Simulation summary

Calculations on M'-YTaO4 (P2/c) (-0.5% biaxial strain in the (010) plane) with DFT-r2SCAN yield a maximum first-shell bond length around tantalum of 2.206 Å and an out-of-plane strain normal to (010) of 0.482 %.

Calculations on tantala (#65) (+2% (001) biaxial strain) with DFT-PBEsol yield a maximum first-shell bond length around tantalum of 2.240 Å and an out-of-plane strain normal to (001) of -0.213 %.

With DFT-r2SCAN, we obtain for TaW3 (Immm) (-1% biaxial strain in the (001) plane) a maximum first-shell bond length around tantalum of 2.802 Å and an out-of-plane strain normal to (001) of 0.885 %.

With DFT-r2SCAN, we obtain for Ta2NbWRu2 (Cmmm) (at 10 GPa) a maximum first-shell bond length around tantalum of 2.714 Å and a volume change of -3.500 %.

Calculations on Ta2Se3 (#11) (+1.2% (100) biaxial strain) with DFT-r2SCAN yield a maximum first-shell bond length around tantalum of 3.128 Å and an out-of-plane strain normal to (100) of -0.634 %.

Calculations on TaPd2 (#71) (uniaxial strain ∥ [001]: -0.75%) with DFT-r2SCAN yield a maximum first-shell bond length around tantalum of 2.874 Å and an average strain perpendicular to the loading direction of 0.232 %.

Calculations on HfTaNi4Si4 (#65) with DFT-r2SCAN yield a maximum first-shell bond length around tantalum of 3.047 Å.

Calculations on Ta5Cr (#12) (uniaxial strain ∥ [001]: +2%) with DFT-r2SCAN yield a maximum first-shell bond length around tantalum of 3.527 Å and an average strain perpendicular to the loading direction of -0.679 %.

Calculations on TaNbW2Mo8 (#2) (+2.4% (100) biaxial strain) with DFT-r2SCAN yield a maximum first-shell bond length around tantalum of 2.844 Å and an out-of-plane strain normal to (100) of -2.135 %.

With DFT-r2SCAN, we obtain for TaNi5 (#65) (-0.75% (001) biaxial strain) a maximum first-shell bond length around tantalum of 2.562 Å and an out-of-plane strain normal to (001) of 0.864 %.

With DFT-r2SCAN, we obtain for Ta6O (#12) (+1.2% (001) biaxial strain) a maximum first-shell bond length around tantalum of 2.273 Å and an out-of-plane strain normal to (001) of -1.194 %.

Calculations on Nb2Ta (#12) (uniaxial strain ∥ [100]: +1%) with DFT-r2SCAN yield a maximum first-shell bond length around tantalum of 2.887 Å.